DFT results

formula	space group	case	functional	remark	result
the reaction HfCp2Cl2* → HfCp2Cl* + Cl* on Hf/N-terminated HfN(100)	-	-	harmonic transition-state theory on r2SCAN+rVV10//rev-vdW-DF2	the same calculation in rev-vdW-DF2 missed its lab check on barriers; the saddle has no imaginary mode on a rigid slab	lg(k_fwd/s⁻¹) at 200 °C 6.7; lg(k_fwd/s⁻¹) at 300 °C 7.7; lg(k_fwd/s⁻¹) at 400 °C 8.3; log10 of the reverse rate coefficient in s⁻¹ per surface site at 300 °C, for unit coverages of the reacting species -4.5; log10 γ at 300 °C, γ = reaction probability per gas-surface collision 0.0
fcc Rh Σ9 (114)[1-10] symmetrical tilt grain boundary with Sn impurity	-	areal solute density 1/1.23 nm⁻²	DFT (r2SCAN)	not checked against measurements; the host has moments that may be an artifact; the fracture surfaces are metastable	energy change on moving the solute from a substitutional site in bulk Rh to the free-surface site where cleavage leaves it -0.92 eV
interstitial sulfur just below the niobium (110) surface	-	energetically most favourable site up to 2.15 Å into the slab, at 1.6 S atoms per square nanometre	BEEF-vdW on rescaled rev-vdW-DF2 geometries	the same calculation in rev-vdW-DF2 missed its lab check on pure metals; a host atom moved far off its site	absorption energy (S referenced to gas-phase H2S − H2, negative = exothermic) -0.58 eV; energy referenced to sulfur adsorbed on the surface 2.63 eV
hydroxylated m-HfO2(-111) with terminal and bridging OH coverages of 2.3 and 2.3 nm⁻²	-	C atom (in C5H13O2Si; bonded to 3 H and O; one of 2 alike) of the adsorbed product of the step O-H* + Si(nPr)(OMe)3 → O-Si(nPr)(OMe)2* + MeOH, surface coverage 0.76 nm⁻²	HSE06 ΔSCF on r2SCAN+rVV10 geometries	not checked against measurements; the product may have lower forms	core-level C 1s binding-energy shift (relative to C bonded to 3 H and O in gaseous Si(nPr)(OMe)3, a mean over 3 such atoms) -0.85 eV
silicon vacancy near the interface of Hf0.5Zr0.5O2/SiO2 on the (001) surface of Si	-	Si region, 1.7 Å from its upper (001) boundary with SiO2 (interface no. 1), 4 Si in the site's first coordination shell	hybrid DFT (HSE06)	one site in one model; one charge is only metastable; the defect moves or rebonds away from this site; includes a wider rearrangement of the stack; this method missed its lab check; includes rebonding	configuration-coordinate difference ΔQ between the +2 and 0 charge states 13.2 amu^½ Å
the reaction SiH2Cl2* → SiH2Cl* + Cl* on Si-terminated NbSi2(10-12) precovered with 6.5 Br per nm²	-	1.53 nm² cell	optB88-vdW//rev-vdW-DF2	the same calculation in rev-vdW-DF2 missed its lab check on clean surfaces' barriers; the surface itself rearranges; the layer rearranges into a higher form than its reference, and a lower one may exist; only an estimate, as no saddle converged; it binds differently on the clean surface	transition-state destabilization relative to the clean surface, both energies referenced to the gas (positive = less stable) 1.51 eV
CHC on the θ-CuAl2(101) surface terminated by Al and Cu	-	-	RPBE//rev-vdW-DF2	the same calculation in rev-vdW-DF2 missed its lab check	ΔE_form (ref. CH4(g) and H2(g)) 4.15 eV
near-interface In_Hf in an a-HfO2/a-In2O3 stack	-	1.3 Å from interface 1 in a-HfO2, coordinated by 6 O	hybrid DFT (HSE06)	one site in one model	total spin magnetization in charge state -1 0.00 μ_B; minimum bond length at the In atom (In–O bond), charge state -1 2.077 Å; intrinsic atomic orbital charge, In atom, q = -1 1.16 e
amorphous In-Zn-O with In:Zn = 1:2	-	O atom (bonded to 1 In and 3 Zn at 1.95 to 2.16 Å), quenched structure 6, no defects	r2SCAN with semicore states	such values missed their lab check; a learned potential made the glass	¹⁷O C_Q 2.18 MHz
otherwise clean GaP(110)	-	reaction AsH2C(CH3)3(g) + CH3* → AsHC(CH3)3* + CH4(g) (exchange with a surface group; the molecule's H atom bonds to the surface group's C atom, and the rest of the molecule stays on the surface) at a surface Ga atom, one P neighbour carrying H, 1.25 nm² slab cell	rev-vdW-DF2//r2SCAN+rVV10	not checked against measurements	initial-state adsorption energy ΔE_ads (negative if energetically favourable) -0.92 eV; energy of reaction ΔEr (reactants and products both separated) -0.66 eV; reaction energy from isolated reactants to adsorbed products (before desorption) -0.87 eV; energy cost of releasing the product molecule from the surface into the gas phase 0.21 eV
CoSi2	Fm-3m	additional atom of platinum, having replaced one Co by kick-out, that Co pushed off its site	PBEsol + defect scattering theory	not checked against measurements; less reliable, as a host atom has left its site; probably only metastable against splitting into two defects	specific residual resistivity (dilute limit) 8.92 μΩ cm per at.%
Al-As bond oxidation in an aqueous medium with Br2 as the oxidizing agent (AlAs represented by an AlCl2(H2O)-AsH2 cluster)	-	3 additional explicit water molecules, 1 M etchant, stepwise oxidation	ωB97M-V/C-PCM//B3LYP-D4	this method missed its lab check; no saddle was found, so a constrained structure stands in for it; includes the metal's uptake of water; the metal may hold too few waters	Gibbs energy of the first transition state relative to the separated reactants, As-Br forms and Br-Br breaks, 25 °C 5.1 kJ mol⁻¹
wet-etch step in which aqueous F⁻ together with NH4⁺ breaks the Si-N bond of Si(CH3)(NH2)2-NHSiH3 (cluster model for SiCN)	-	reactants plus 3 explicit H2O, preformed etchant complex conc. 1 M, associative mechanism	ωB97M-V/SMD//B3LYP-D4	this method missed its lab check; the change with temperature is unreliable; probably overstates the barrier, as another protonated group would leave first; ωB97M-V's Si-N barriers are far below those from measured etch rates	Δ‡G at 80 °C (greatest increase from the reactants or any preceding local minimum) 67.3 kJ mol⁻¹; log10 of the reaction rate per bond in 1/s from the Eyring equation at 80 °C with the preassociated etchant complex at 1 M 2.9
Si at the Σ5 (001) twist grain boundary in fcc Cu	-	1.56 solute atoms per nm²	DFT-PBEsol	the same calculation in r2SCAN missed its lab check	lowest segregation energy E_seg,min with respect to the most stable solute site in bulk Cu (negative if bound) -0.15 eV
diamond cubic Si	Fd-3m	Au on Si's site next to interstitial Na, charge -1, spin 1/2, about C1 symmetry, nucleus: Si with 3 Si at 2.32 to 2.40 Å, 1 Au at 2.46 Å and 1 Na at 2.76 Å, 3.85 Å from the atom with the most spin	hybrid DFT (HSE06)	-	Voronoi atomic spin population ρ 0.071 electrons; Ns↑ − Ns↓ in the atom's PAW sphere 0.004 electrons; site-projected net spin of p character (PAW sphere) 0.024 electrons; integrated d spin density inside the atomic PAW sphere 0.002 electrons
α-quartz GeO2	P3121	defect pair of a substitutional Si impurity at the Ge site and a substitutional Y impurity at the Ge site, charge 0, spin 1/2, about C1 symmetry, nucleus: O with 1 Ge at 1.70 Å and 1 Y at 2.08 Å, 2.87 Å from the atom with the most spin	DD-PBE0 on HSE06 geometries	a lower, rearranged state exists	¹⁷O Fermi contact term -9.01 MHz; anisotropic ¹⁷O hyperfine coupling constant b (A∥ = a + 2b) -5.35 MHz; ¹⁷O quadrupole coupling constant -5.99 MHz; Voronoi atomic spin population ρ 0.029 electrons